Calculated properties

crystal & space group & theory & result & experiment \\
\hline
ScTa2N3 & R-3m & r²SCAN & ρ_calc 11.66 g/cm^3; energy above the convex hull of competing phases 40 meV per atom; atomization energy per atom 7.38 eV atom⁻¹; total density of states (TDOS) at E_F 0.02 per eV per atom & - \\
Zr4ON3 & #221 & r²SCAN & ρ_calc 7.30 g/cm^3; energy above the convex hull of competing phases 114 meV per atom; atomization energy per atom 7.07 eV atom⁻¹; total density of states (TDOS) at E_F 0.36 per eV per atom & - \\
NbNiTe2 & #53 & r²SCAN+rVV10 & ρ_calc 7.42 g/cm^3; energy above the convex hull of competing phases -35 meV per atom; atomization energy per atom 4.67 eV atom⁻¹; total density of states (TDOS) at E_F 0.49 per eV per atom & - \\
Nd2MoO6 & #15 & r²SCAN & ρ_calc 6.31 g/cm^3; energy above the convex hull of competing phases -66 meV per atom & - \\
ordered PbHf0.75Ti0.25O3 & #8 & r²SCAN & ρ_calc 9.52 g/cm^3; atomization energy per atom 6.16 eV atom⁻¹ & - \\
Ga2GeO5 & #57 & r²SCAN & ρ_calc 4.90 g/cm^3; energy above the convex hull of competing phases 31 meV per atom; atomization energy per atom 4.93 eV atom⁻¹ & Ga2GeO5 (Pnnm): density 4.98 g/cm³ \\
TlSrHfTaO6 & #129 & r²SCAN & ρ_calc 9.16 g/cm^3; energy above the convex hull of competing phases 1 meV per atom; atomization energy per atom 6.60 eV atom⁻¹ & - \\
AgNbO3 & #26 & MS2 & ρ_calc 6.77 g/cm^3 & AgNbO3 (phase not stated): density 6.8 g/cm³ (theoretical (X-ray) density) \\
Sb2S3 & #166 & rev-vdW-DF2 & ρ_calc 4.62 g/cm^3; energy above the convex hull of competing phases 44 meV per atom & Sb2S3 (Pnma): density 4.562 g/cm³ \\
ErCl3 & #87 & r²SCAN+rVV10 & ρ_calc 3.50 g/cm^3 & ErCl3 (C2/m): density 3.77 g/cm³ \\
Ag2CuO4 & #2 & r²SCAN+U & ρ_calc 5.94 g/cm^3; energy above the convex hull of competing phases 141 meV per atom & - \\
TaIr6InB & #216 & r²SCAN & ρ_calc 18.84 g/cm^3; energy above the convex hull of competing phases 53 meV per atom; atomization energy per atom 7.00 eV atom⁻¹; total density of states (TDOS) at E_F 0.33 per eV per atom & - \\
AcMgCdAl2 & #119 & r²SCAN & ρ_calc 5.62 g/cm^3; energy above the convex hull of competing phases -8 meV per atom; atomization energy per atom 3.05 eV atom⁻¹; total density of states (TDOS) at E_F 0.29 per eV per atom & - \\
Mg4HgS5 & I4/m & r²SCAN & ρ_calc 4.12 g/cm^3; energy above the convex hull of competing phases 70 meV per atom; atomization energy per atom 3.53 eV atom⁻¹ & - \\
K2TlSb & #225 & r²SCAN+rVV10 & ρ_calc 4.91 g/cm^3; energy above the convex hull of competing phases 120 meV per atom; atomization energy per atom 2.10 eV atom⁻¹ & - \\
Li3Ag4Fe2Cr3O16 & #8 & r²SCAN+U & ρ_calc 4.93 g/cm^3 & - \\